Computed values

## FORb₃ (C2/c, monoclinic)
r²SCAN+rVV10 shifted to the HSE06 gap results
calculated onset energy in excess of the band gap Eg: 0.20 eV
energy at which direct absorption first reaches 10 per micrometre: 2.25 eV
α_dir(589 nm): 7.6 per μm
theoretical maximum power conversion efficiency of a 0.5 μm thick solar cell from direct absorption: 24.6 %

## Gd₄O₇S₃Si₂ (I4₁/amd, tetragonal)
DFT (r2SCAN) results
effective hole mass parallel to the ab plane: 11 m_0
mh* (∥ c): 4.7 m_0

## S₃ScY₂ (P3̄m1, trigonal)
DFT (r2SCAN) results
Re εr at 633 nm wavelength: -7.1
Im(ε) at 633 nm: 2.0

## Cs2SO3 (P-3m1)
r²SCAN with spin–orbit coupling results
valence-band spin splitting Δv: 0.00 meV
linear spin-splitting coefficient for holes: 0.00 eV Å
conduction-electron spin splitting: 0.00 meV
spin-splitting parameter α of the conduction band: 0.00 eV Å

## AgBr₈K₄Rb₃ (C2/m, monoclinic)
r²SCAN+rVV10 shifted to the HSE06 gap results
n∞: 1.66
ε∞: 2.75
refractive index at a wavelength of 589 nm: 1.68
optical anisotropy Δn in the long-wavelength limit: 0.011
589 nm birefringence: 0.013
Abbe number Vd: 35

## RhSc₂Si₃ (P6₃/mmc, hexagonal)
DFT (r2SCAN) results
11 component of the elastic stiffness tensor in Voigt notation: 295 GPa
12 component of the elastic stiffness tensor in Voigt notation: 120 GPa
13 component of the elastic stiffness tensor in Voigt notation: 50.9 GPa
33 component of the elastic stiffness tensor in Voigt notation: 161 GPa
44 component of the elastic stiffness tensor in Voigt notation: 56.3 GPa

## AuCsS (Cmcm, orthorhombic)
r²SCAN+rVV10 shifted to the HSE06 gap results
index of refraction along a at a wavelength of 589 nm: 2.01
refractive index for 589 nm light polarised parallel to the b-axis: 2.28
RI at 589 nm (along c): 2.43

## CoRh₃Sb₄ (Pm, monoclinic), 121Sb Mössbauer spectroscopy
DFT (r2SCAN) results
site-averaged isomer shift δIS (rel. to InSb): 1.07 mm/s